DFT results

The reaction RuO4 → RuO4* (in which the surface's Si-N bond parts) at a full inhibitor layer of octylphosphonic acid (bound by OctPO3H2 + NH2* → PC8H18O3* + NH3; 4.3 per nm²) on amorphous Si₃N₄ with surface densities of 4.3 NH₂ and 4.3 NH per nm² (1.16 nm² cell, gas at 10 Pa) was studied in transition-state theory on optB88-vdW//r2SCAN+rVV10 (remark: not checked against measurements; from a constrained structure, not a true saddle; its edge-sharing tetrahedra may be unusually reactive; one patch of a glass that a learned potential made; the slab has a lower form; with estimated vibrations), where its log10(k/s⁻¹) from the adsorbed state at 250 °C equals -40.5.
the aqueous equilibrium N2H6²⁺ ⇌ N2H5⁺ + H⁺ (ligand, in any protonation state: hydrazine) was studied in PBE0-D3(BJ)/SMD//B3LYP-D4 with 12 explicit outer waters (remark: the method's mean absolute error on like measurements is 1.6 log units), where its pK_a at 25 °C equals -1.3.